Simulation summary

compound & symmetry & case & theory & variation of the optical absorption onset with polarisation [eV] & linear absorption coefficient at a wavelength of 589 nm [per μm] & theoretical maximum solar cell efficiency for a film 500 nm thick [%] & electronic contribution to the relative permittivity at the independent-particle level & Abbe number V$_d$ \\
\hline
K$_5$LiIn$_2$NHS$_5$ & P1 & gap: HSE06, wavelength: 589, thickness: 500 & r2SCAN+rVV10 with independent particles and HSE06's gap & 0.18 & 0.00 & 1.6 & 3.72 & 16.4 \\